First-principles data

* Se1 Ti1 (Pnma, #62), neutral vacancy on the Se sublattice, Se-rich limit, 32-atom supercell: DFT (PBEsol) formation energy E_f 4.1 eV
* orthorhombic PtSi (Pnma, #62), Pd on the Pt site, 12.5% Pd doping, -2% biaxial strain in the (001) plane: DFT (PBEsol) D(E) averaged from about 0.4 eV below to about 0.4 eV above EF 0.250 states/eV per atom
* CaSn3Se4 (Pm-3m): vdW-DF-C09 enthalpy of formation -1.0 eV/atom
* rock salt SnSb (Fm-3m, #225), (001) surface plane, film 12.4 angstroms in thickness: DFT (PBE) average nearest-neighbor distance ⟨dNN⟩ 2.980 Å, film thickness (nucleus to nucleus) 10.21 Å, separation of the closest pair of atoms 2.973 Å
* Al1 As1 Ga1 P1 (Pmm2, #25), neutral Ga on the As site, pure-element reservoirs, 32-atom supercell: rSCAN (remark: doubtful: it includes the strain energy of another functional's geometry) formation energy E_f 3.0 eV
* NbSiC2 (R3m): PET-OMAD-S (machine-learned potential) incompressibility 196 GPa
* Hf1 Se4 Zr1 (C2/m, #12), sheet, layer count 2: PBE0@PBE calculated Eg 1.7 eV
* C8 Hf1 Si4 Zr3 (Cm, #8): PET-MAD-S 1.6 (machine-learned potential) V/N 13 Å3/atom
* Ca1 Cu1 F4 (I4/mcm, #140), neutral vacancy on the Cu sublattice, pure-element reservoirs, 24-atom supercell: SevenNet-l3i5 (machine-learned potential) formation energy E_f 4.4 eV
* alpha-cristobalite SiO2 (P41212), (001) surface, 5.3 Å film: DFT (PBEsol) electron affinity (EA) 4.3 eV [expt.: SiO2 (amorphous): electron affinity 0.9 eV (298 K)]
* Co1 Cu1 Ni1, (100) film, ~12 Å thick ({0001} of the parent hexagonal lattice): RPBE WF 5.1 eV
* beta-NaFeO2-type LiInSe2, (010) surface plane, film 12.8 angstroms in thickness: DFT (PBE) ionisation energy 6.0 eV
* N2 Si1 Zn1 (R3m, #160): GLLB-SC calculated Eg 1.9 eV
* trigonal Te (P3_221, #154), (10-11) surface plane, film 14.8 angstroms in thickness: HSE06+D3(BJ) calculated Eg 0.0 eV [expt.: bulk Te (P3121): band gap 0.33 eV (0 K)]
* anatase (TiO2), (110) surface plane, film 5.3 angstroms in thickness: DFT (PBE) ionisation energy 7.2 eV [expt.: TiO2 (anatase, I41/amd): ionisation energy 7.3 eV (valence band maximum relative to vacuum)]
* Mo3 S4 Se1 Te1 (Cm, #8), sheet, layer count 2: HSEsol calculated Eg 1.4 eV
* Pb3 Se1 Sn1 Te3 (P4/mmm, #123), Bi on the Pb site (next to 1 Se and 5 Te), 1 out of 12: PET-MAD-S 1.6 (machine-learned potential) substitution energy 0.9 eV
* Mo1 Se1 Te3 W1 (P3m1, #156), P on the Te site (site 1 of 3), 1 out of 12: hybrid DFT (HSE06) (remark: doubtful) total spin moment ms of the cell 0.500 μ_B, largest atomic spin magnetic moment 0.039 μ_B
* SnNbVS6 (Cm), sheet, 2 layers: hybrid DFT (HSE06) largest atomic spin magnetic moment 1.465 μ_B
* Al1 As1 Ga1 N1 (P3m1, #156), neutral vacancy on the N sublattice, 36 atoms per supercell: DFT (PBEsol) D(E) averaged from about 0.4 eV below to about 0.4 eV above EF 0.197 states/eV per atom
* Li1 Na2 Sn1 (P6_3/mmc, #194), (10-10) surface plane, film 8.7 angstroms in thickness: DFT-LDA WF 3.0 eV
* Ge2 Nb1 Ti1 (Cmmm, #65), (010) surface plane, film 7.0 angstroms in thickness: DFT (r2SCAN) D(E) averaged from about 0.2 eV below to about 0.2 eV above EF 0.681 states/eV per atom
* Ge4 Si1 (R-3m, #166), Al on the Si site, 1 out of 14: GFN1-xTB (tight binding) calculated HOMO-LUMO gap 0.000 eV
* Al4 As1 P3 (P-43m, #215): PET-OMAD-S+D3(BJ) (machine-learned potential) enthalpy of formation -0.5 eV/atom